Q: What does DFT (r2SCAN) give for Ti6MoRh5 intermetallic (Cmmm)?
A: The wavelength at the reflectance minimum is 390 nm and the dip reflectance is 50 %.

Task: estimate the DFT (r2SCAN) result for the calcium cobalt ruthenium carbide CaCoRuC2 (I-4m2).
Answer: wavelength at the reflectance minimum 460 nm and dip reflectance 36 %